Simulation summary

With r²SCAN, we obtain for the N_Ni–O_Ni defect pair, with both N and O off-center, in cubic nickel monoaluminide (NiAl) (Pm-3m) (CsCl structure, 108-atom host supercell) (remark: not checked against measurements; may include binding to the vacancies beside the guests; the two sharing one site, which wasn't tried, may be lower; the interaction reaches far, so further shells and periodic images may matter) a binding energy (of the most stable configuration found, positive if they attract) of 1.397 eV. With PBEsol on rescaled r2SCAN geometries, we obtain for the Mo_Cu–Cl_Cu defect pair in cubic copper (Cu) (Fm-3m) (pair at r = 4.92 Å, sites 5.05 Å apart in the undistorted lattice, 1 matrix atom neighbouring both, periodic cell of 108 sites) (remark: the same calculation in r2SCAN missed its lab check on indium's pairs in Cu and Ag) a binding energy (positive if they attract) of 0.075 eV. Calculations on one Cu atom on defect-free freestanding single-layer GaS with HSE06+rVV10 on r2SCAN+rVV10 geometries (remark: the same calculation in r2SCAN+rVV10 missed its lab check) yield a binding energy (at its deepest site, against the free atom, positive if bound) of 1.09 eV. Calculations on isolated Ta atom on substrate-free 1T-PtS2 single layer with a cross-layer S vacancy pair on nearest-neighbour top and bottom sites with rev-vdW-DF2 on r2SCAN+rVV10 geometries (remark: the same calculation in r2SCAN+rVV10 missed its lab check; the empty opening is metastable; a lower state that displaces an atom of the sheet isn't counted) yield a binding energy (at its deepest site, against the free atom, positive if bound) of 8.44 eV. Calculations on one Pt atom on free-standing graphene with a divacancy whose 4 rim atoms are replaced by N and O in turn with HSE06+rVV10 on r2SCAN+rVV10 geometries (remark: the same calculation in r2SCAN+rVV10 missed its lab check) yield a binding energy (at its deepest site, against the free atom, positive if bound) of 3.16 eV, an energy relative to the free atom (at the transition state for passing through) of -1.69 eV, an energy relative to an adatom on the pristine sheet (at its deepest site) of -1.57 eV and an energy relative to an adatom on the pristine sheet (at the transition state for passing through) of -0.09 eV. With r2SCAN+rVV10, we obtain for one Ti atom on suspended single-layer 1H-MoS2 with one O substituting for S on the upper side (remark: this method missed its lab check; a lower state that displaces an atom of the sheet isn't counted) a binding energy (at its deepest site, against the free atom, positive if bound) of 3.39 eV, an energy relative to bulk Ti (at its deepest site) of 1.49 eV and an energy relative to an adatom on the pristine sheet (at its deepest site) of -0.95 eV. Calculations on one Mn atom on free-standing monolayer 1T-PtSe2 with one Se vacancy in the upper face with HSE06+rVV10 on r2SCAN+rVV10 geometries (remark: the same calculation in r2SCAN+rVV10 missed its lab check) yield a binding energy (at its deepest site, against the free atom, positive if bound) of 3.90 eV and an energy relative to an adatom on the pristine sheet (at its deepest site) of -2.15 eV. Calculations on isolated Ir atom on substrate-free 1T-ZrS2 single layer with a cross-layer S vacancy pair on nearest-neighbour top and bottom sites with RPBE on r2SCAN+rVV10 geometries (remark: the same calculation in r2SCAN+rVV10 missed its lab check; the empty opening is metastable) yield a binding energy (at its deepest site, against the free atom, positive if bound) of 6.66 eV, an energy relative to the free atom (at the transition state for passing through) of -4.98 eV, an energy relative to an adatom on the pristine sheet (at its deepest site) of -2.09 eV and an energy relative to an adatom on the pristine sheet (at the transition state for passing through) of -0.41 eV. With HSE06+rVV10 on r2SCAN+rVV10 geometries, we obtain for single Ni atom on defective monolayer h-BN (divacancy, free-standing) (remark: the same calculation in r2SCAN+rVV10 missed its lab check) a binding energy (at its deepest site, against the free atom, positive if bound) of 7.18 eV, an energy relative to the free atom (at the transition state for passing through) of -6.93 eV, an energy relative to an adatom on the pristine sheet (at its deepest site) of -6.95 eV and an energy relative to an adatom on the pristine sheet (at the transition state for passing through) of -6.70 eV. With r2SCAN+rVV10, we obtain for Ru adatom on free-standing 1L 1H-WSe2 with a V_W + 3V_Se defect complex of adjacent sites, cut from the upper face (remark: this method missed its lab check) a binding energy (at its deepest site, against the free atom, positive if bound) of 6.98 eV, an energy relative to the free atom (at the transition state for passing through) of -5.93 eV, an energy relative to bulk Ru (at its deepest site) of -0.31 eV, an energy relative to bulk Ru (at the transition state for passing through) of 0.74 eV, an energy relative to an adatom on the pristine sheet (at its deepest site) of -4.81 eV and an energy relative to an adatom on the pristine sheet (at the transition state for passing through) of -3.76 eV. With rev-vdW-DF2 on r2SCAN+rVV10 geometries, we obtain for Cd (single atom) / free-standing pristine 1L 1H-WS2 (remark: the same calculation in r2SCAN+rVV10 missed its lab check) a binding energy (at its deepest site, against the free atom, positive if bound) of 0.16 eV and an energy relative to the free atom (at the transition state for passing through) of 8.78 eV. With r2SCAN+rVV10, we obtain for Bi single atom on free-standing 1L 1H-MoS2 with three S column vacancies about one ring (remark: this method missed its lab check) a binding energy (at its deepest site, against the free atom, positive if bound) of 4.02 eV, an energy relative to the free atom (at the transition state for passing through) of -1.80 eV, an energy relative to bulk Bi (at its deepest site) of -1.48 eV, an energy relative to bulk Bi (at the transition state for passing through) of 0.75 eV, an energy relative to an adatom on the pristine sheet (at its deepest site) of -3.70 eV and an energy relative to an adatom on the pristine sheet (at the transition state for passing through) of -1.48 eV. Calculations on one Ag atom on free-standing monolayer 1H-MoSe2 with one Mo vacancy with rev-vdW-DF2 on r2SCAN+rVV10 geometries (remark: the same calculation in r2SCAN+rVV10 missed its lab check) yield a binding energy (at its deepest site, against the free atom, positive if bound) of 3.03 eV and an energy relative to an adatom on the pristine sheet (at its deepest site) of -2.34 eV. With r2SCAN+rVV10, we obtain for one Al atom on free-standing monolayer h-BN with a four-atom hole (one N and its three neighbours) whose 6 rim atoms each carry one H (remark: this method missed its lab check) a binding energy (at its deepest site, against the free atom, positive if bound) of 0.47 eV, an energy relative to the free atom (at the transition state for passing through) of 0.50 eV, an energy relative to bulk Al (at its deepest site) of 3.27 eV, an energy relative to bulk Al (at the transition state for passing through) of 4.23 eV, an energy relative to an adatom on the pristine sheet (at its deepest site) of -0.17 eV and an energy relative to an adatom on the pristine sheet (at the transition state for passing through) of 0.80 eV. With r2SCAN+rVV10, we obtain for a single Au atom on free-standing graphene with a one-ring six-atom hole (remark: this method missed its lab check) a binding energy (at its deepest site, against the free atom, positive if bound) of 5.77 eV, an energy relative to bulk Au (at its deepest site) of -1.96 eV and an energy relative to an adatom on the pristine sheet (at its deepest site) of -5.27 eV. With r2SCAN+rVV10, we obtain for one Zr atom on free-standing monolayer 1H-MoS2 with two S vacancies, one in each face and as close as they can be (remark: this method missed its lab check) a binding energy (at its deepest site, against the free atom, positive if bound) of 6.27 eV, an energy relative to the free atom (at the transition state for passing through) of -2.15 eV, an energy relative to bulk Zr (at its deepest site) of -0.31 eV, an energy relative to bulk Zr (at the transition state for passing through) of 3.80 eV, an energy relative to an adatom on the pristine sheet (at its deepest site) of -3.31 eV and an energy relative to an adatom on the pristine sheet (at the transition state for passing through) of 0.81 eV. Calculations on Ir (single atom) / free-standing pristine 1L 1H-MoSe2 with HSE06+rVV10 on r2SCAN+rVV10 geometries (remark: the same calculation in r2SCAN+rVV10 missed its lab check) yield a binding energy (at its deepest site, against the free atom, positive if bound) of 2.86 eV and an energy relative to the free atom (at the transition state for passing through) of -2.04 eV. With PBEsol on rescaled r2SCAN geometries, we obtain for the H-N pair (interstitial H and interstitial N) in Mo (Im-3m) (108-site supercell, 3.89 Å apart, sharing 1 host neighbour, H beside 4 Mo, N beside 6 Mo) (remark: not checked against measurements; the interaction reaches far, so further shells and periodic images may matter) a binding energy (positive if they attract) of 0.099 eV. Calculations on one Cd atom on free-standing pristine monolayer h-BN with rev-vdW-DF2 on r2SCAN+rVV10 geometries (remark: the same calculation in r2SCAN+rVV10 missed its lab check) yield a binding energy (at its deepest site, against the free atom, positive if bound) of 0.13 eV and an energy relative to the free atom (at the transition state for passing through) of 10.34 eV. Calculations on isolated Mo atom on substrate-free 1T-PtSe2 single layer with a cross-layer Se vacancy pair on nearest-neighbour top and bottom sites with RPBE on r2SCAN+rVV10 geometries (remark: the same calculation in r2SCAN+rVV10 missed its lab check; a lower state that displaces an atom of the sheet isn't counted) yield a binding energy (at its deepest site, against the free atom, positive if bound) of 3.59 eV and an energy relative to an adatom on the pristine sheet (at its deepest site) of -2.43 eV. With rev-vdW-DF2 on r2SCAN+rVV10 geometries, we obtain for one Ti atom on free-standing pristine graphene, at 4% biaxial tension (remark: the same calculation in r2SCAN+rVV10 missed its lab check) a binding energy (at its deepest site, against the free atom, positive if bound) of 2.18 eV and an energy relative to the free atom (at the transition state for passing through) of 3.22 eV. Calculations on a single Sb atom on unsupported graphene with a 5-7-7-5 Stone-Wales defect with RPBE on r2SCAN+rVV10 geometries (remark: the same calculation in r2SCAN+rVV10 missed its lab check) yield a binding energy (at its deepest site, against the free atom, positive if bound) of -0.07 eV, an energy relative to the free atom (at the transition state for passing through) of 6.47 eV, an energy relative to an adatom on the pristine sheet (at its deepest site) of -0.02 eV and an energy relative to an adatom on the pristine sheet (at the transition state for passing through) of 6.38 eV. Calculations on a lone Rh atom on unsupported monolayer 1H-MoS2 with one S vacancy on the upper face, under 6% in-plane biaxial tension with rev-vdW-DF2 on r2SCAN+rVV10 geometries (remark: the same calculation in r2SCAN+rVV10 missed its lab check) yield a binding energy (at its deepest site, against the free atom, positive if bound) of 5.54 eV, an energy relative to the free atom (at the transition state for passing through) of -4.19 eV, an energy relative to an adatom on the pristine sheet (at its deepest site) of -1.80 eV and an energy relative to an adatom on the pristine sheet (at the transition state for passing through) of -0.45 eV. With r2SCAN+rVV10, we obtain for a single Ag atom on free-standing graphene with an N-doped divacancy (4 rim C atoms replaced by N) (remark: this method missed its lab check) a binding energy (at its deepest site, against the free atom, positive if bound) of 2.53 eV, an energy relative to the free atom (at the transition state for passing through) of -2.29 eV, an energy relative to bulk Ag (at its deepest site) of 0.64 eV, an energy relative to bulk Ag (at the transition state for passing through) of 0.88 eV, an energy relative to an adatom on the pristine sheet (at its deepest site) of -2.25 eV and an energy relative to an adatom on the pristine sheet (at the transition state for passing through) of -2.01 eV.